Computed values

crystal, space group, functional, remark, enthalpy of formation [eV atom⁻¹]
Au₂Co₅FeN₂, I4/mmm, r2SCAN, doubtful, -0.04
GaInMg₅Ca, C2/c, PBEsol, -, -0.17
PtIn2SnO6, R3, r2SCAN+rVV10, doubtful: it includes the strain energy of another functional's geometry, -1.33
BeHg₃Te₄, R3m, PET-OMAD-S (machine-learned potential), -, -0.13
Sc3Ag2In, P4/mmm, PET-OMat-S (machine-learned potential), -, -0.34
SnAuNi, I4/mmm, OFR2, doubtful: it includes the strain energy of another functional's geometry, -0.11
W4Pd, Fmmm, vdW-DF2, doubtful: it includes the strain energy of another functional's geometry, 0.16
Hf6NiBi2, P-62m, HSE06, -, -0.33
RhCaRbF₆, F4̄3m, r2SCAN, -, -2.76
AuCuRb₂C₄, P4/mmm, BEEF-vdW, -, 0.08
Fe3Pt2Ni3, R3m, r2SCAN, -, -0.05
Be₂Sn₂PbTe₅, I4mm, PET-OMat-S (machine-learned potential), -, -0.04
Ru₆MnTa, P4/mmm, PBEsol, -, -0.02
Ga₃In₅Sb₈, C2/m, PBEsol, -, 0.02
NbTiSe₄, C2/m, HSE06, doubtful: it includes the strain energy of another functional's geometry, -0.83
ZnPd₂MgSr, I4̄m2, r2SCAN, -, -0.58